Computed values

formula, symmetry, system, functional, remark, formation enthalpy [eV atom⁻¹], measured
KLiS, "P6_3/mmc, No. 194", -, BEEF-vdW, -, -1.28, -
Ti2Sn3Se10, C2/m, "sheet, 1 layer", LDA, doubtful: it includes the strain energy of another functional's geometry, -0.54, -
TaNb2Ag6, "R-3m, No. 166", -, HSE, -, 0.32, -
Li2ZrO3, Cmmm, -, HSE, -, -2.89, "Li2ZrO3 (C2/c): formation enthalpy -1760.2 kJ/mol, or -3.0405 eV/atom (298.15 K)"
Al3InNPAs2, Pmm2, -, r²SCAN, -, -0.59, -
Ba2MgGa7, "P-4m2, No. 115", -, MACE-MPA-0 (machine-learned potential), -, -0.43, -
Ag3AuIn8, "P422, No. 89", -, SG4, -, -0.09, -
cubic CoSe2, -, -, SCAN, doubtful: it includes the strain energy of another functional's geometry, -0.26, "formation enthalpy -105.5 kJ/mol (298.15 K, selected mean of calorimetric and electrochemical cell values)"